Computed values

When InGaTe2 (P4/mmm) (at 6 GPa) is calculated with DFT-PBEsol, the phonon-limited resistivity at 300 K is 14.6 μΩ cm.
We ran DFT-r2SCAN on Pt4 Sc1 Y3 (P4/mmm) and found that its phonon-limited resistivity at 300 K is 13.4 μΩ cm.
We ran DFT-r2SCAN on N3 Sc1 Zr2 (P-3m1) and found that its phonon-limited resistivity at 300 K is 17.3 μΩ cm.
We ran DFT-PBEsol on N5 Ta1 W4 (P-6m2) and found that its phonon-limited resistivity at 300 K is 44.8 μΩ cm.
We ran DFT-PBEsol on Cu1 Mg1 Nb1 Ni1 (F-43m) and found that its phonon-limited resistivity at 300 K is 49.8 μΩ cm.
We ran DFT-PBEsol on Mo1 Rh1 (Cmmm) (remark: doubtful: it relaxed to a cell whose proportions differ from the given one's by over 8%) and found that its phonon-limited resistivity at 300 K is 6.2 μΩ cm.
When Nb2 Pt1 Ti1 (Ama2) is calculated with DFT-r2SCAN, the phonon-limited resistivity at 300 K is 44.2 μΩ cm.
We ran DFT-PBEsol on LaYGaSn (Amm2) (on the lattice of LaYGaAl) and found that its phonon-limited resistivity at 300 K is 68.0 μΩ cm.
We ran DFT-PBEsol on Ag1 Cu1 Sr2 (R3m) and found that its phonon-limited resistivity at 300 K is 12.5 μΩ cm.
When gold (Au) (Fm-3m) (+1.5% uniaxial strain along [001]) is calculated with DFT-r2SCAN (remark: doubtful: the k-mesh, or the interpolation on it, may be too coarse), the phonon-limited resistivity at 300 K is 2.9 μΩ cm. In the lab, unstrained Au (fcc, Fm-3m) shows a resistivity of 2.2 μΩ cm (300 K).
We ran DFT-r2SCAN on tricopper silicide (Cu3Si) (Pm-3m) and found that its phonon-limited resistivity at 300 K is 5.1 μΩ cm. As measured, Cu3Si (phase not stated) has a resistivity of 53 μΩ cm (film, 293 K).
When P1 Pt1 Ru1 (F-43m) is calculated with DFT-PBEsol, the phonon-limited resistivity at 300 K is 4.8 μΩ cm.